Computed values

Crystal & Space group & Case & Theory & Remark & Result \\
\hline
cobalt zirconium tantalum silicide (Co4ZrTaSi4) & Cmmm & -0.8% biaxial strain parallel to (001) & DFT-PBEsol & - & lowest optical phonon at the zone centre (negative if imaginary) 102.2 cm⁻¹ \\
kesterite Cu2ZnSnSe4 & I-4 & - & DFT (LDA) & - & lowest optical phonon at the zone centre (negative if imaginary) 61.62 cm⁻¹ \\
Mo2 P1 Si1 & Pmn2_1 & - & DFT-PBEsol & without LO-TO splitting & highest zone-center phonon frequency 413 cm⁻¹ \\
magnesium mercury sulfide (Mg2HgS3) & Cc & - & PET-OMAD-S (machine-learned potential) & - & elastic Debye temperature 237.0 K \\
Al2 In1 N6 Sc2 Y1 & Cm & sheared by +4.5% between the [001] and [010] axes & DD-RSH-CAM & - & calculated band gap 2.40 eV \\
hafnium vanadium sulfide (HfV2S6) & P-31m & - & rVV10 & - & calculated band gap 0.00 eV \\
C4 F12 P2 & P-1 & pressure: 0.5 GPa & r²SCAN+D3(BJ) & without LO-TO splitting & highest zone-center phonon frequency 1188 cm⁻¹ \\
In1 Li1 S1 Se1 & I2_12_12_1 & - & r²SCAN+D3(BJ) & - & lowest optical phonon at the zone centre (negative if imaginary) 74.97 cm⁻¹; mean electronic relative permittivity 5.040; long-wavelength refractive index (mean over directions) 2.245 \\
chalcopyrite CdSiAs2 & - & (100) plane strained biaxially by +2%, remaining dimensions unchanged & HISS & - & lowest optical phonon at the zone centre (negative if imaginary) 61.23 cm⁻¹ \\
lead mercury tin selenide (Pb2HgSnSe4) & P2/m & - & rVV10 & - & formation energy -0.41 eV per atom \\
intermetallic TaAgAl & P4/nmm & - & PET-OMat-S (machine-learned potential) & - & volume 17.5 Å³ per atom \\
C2 Si1 Ti1 & P6_3mc & -1.5% biaxial strain parallel to (10-10) & rMS-RPBEl & - & volume 11.6 Å³ per atom \\
Hf2As3S & P4mm & - & DFT (LDA) & - & density of states within about 0.2 eV of the Fermi level 0.188 states/eV per atom \\
sodium mercury selenide (Na2HgSe2) & I4/mmm & +0.8% biaxial strain parallel to (001) & GW (G₀W₀@r²SCAN) & - & calculated band gap 2.83 eV \\
Cd2 Hg2 Mg2 S5 Te1 & C2 & uniaxial [010] strain of +3% & DFT-HSE06 & - & calculated band gap 1.54 eV \\
BaZnBiBr & R-3m & - & DFT-r2SCAN & - & density 5.851 g/cm³; mean distance to the nearest neighbour 3.014 Å; lattice constant a 4.800 Å; lattice constant c 41.95 Å; mean distance from the Zn site to its 4 nearest neighbours 2.854 Å \\
intermetallic FeCoNi2 & P4/mmm & +1% biaxial strain parallel to (001) & r²SCAN+SOC & - & density of states within about 0.2 eV of the Fermi level 0.575 states/eV per atom; largest spin moment on one atom 3.020 μB; largest orbital moment on one atom, in size 0.070 μB \\
ordered Mg0.5Cd0.5Te & R3m & uniaxial [0001] strain of -2% & r²SCAN0 & - & calculated band gap 3.06 eV \\
Fe2 O7 Sb2 & C2/m & - & PBEsol+SOC & not the ground state & calculated band gap 0.00 eV \\
ordered H2Mg0.5Cd0.5O2 & P1 & - & MACE-MPA-0 (machine-learned potential) & - & volume 9.3 Å³ per atom \\
CdZn3Se2Te2 & Cm & - & DFT-PBEsol & - & hole mass (harmonic mean over directions) 0.219 m_e; shear modulus (Hill average) 21.69 GPa; Young's modulus (Hill average) 57.28 GPa; Poisson's ratio (Hill average) 0.321; longitudinal speed of sound in a polycrystal 3.813 km/s \\
B1 Ga1 P2 & P3m1 & - & DFT-PBEsol & - & formation energy -0.16 eV per atom \\
ordered Hg0.25Cd0.75S0.5Se0.5 & Pmm2 & - & BLYP & - & calculated band gap 0.24 eV \\
Ga1 I1 O6 Pb1 & P312 & - & DFT-r2SCAN & without LO-TO splitting & highest zone-center phonon frequency 695 cm⁻¹ \\
intermetallic ZrNbRu & I4mm & at the lattice parameters of TaNbRu & DFT-HSE06 & - & lowest optical phonon at the zone centre (negative if imaginary) 179.1 cm⁻¹ \\
intermetallic TiCuAl4 & I4/mmm & - & DFT-PBEsol & - & volume 18.2 Å³ per atom \\
potassium lithium zinc selenide (KLiZnSe2) & I-4m2 & - & PBE0 & - & calculated smallest direct gap 3.564 eV \\
intermetallic Mo2Ru4AgAl & R-3m & ε = -3.6% along [0001], all other strain components zero & DFT-r2SCAN & - & mean distance to the nearest neighbour 2.512 Å; shortest distance from Mo to its first shell of neighbours 2.521 Å; longest distance from Mo to its first shell of neighbours 3.060 Å \\
intermetallic ZnMoPt6 & P4/mmm & at the lattice parameters of MgMoPt6 & HSE12 & - & density of states within about 0.2 eV of the Fermi level 0.389 states/eV per atom \\
cesium thallium iodide (CsTl2I3) & P-3m1 & - & WC & - & formation energy -1.04 eV per atom \\
Al1 In4 N3 Sb2 & Cm & - & DFT-PBEsol & - & formation energy -0.02 eV per atom \\
MnCo5P & P4/mmm & - & DFT-r2SCAN & - & density of states within about 0.2 eV of the Fermi level 1.057 states/eV per atom; spin polarisation near the Fermi level -48.98 %; largest spin moment on one atom 3.400 μB \\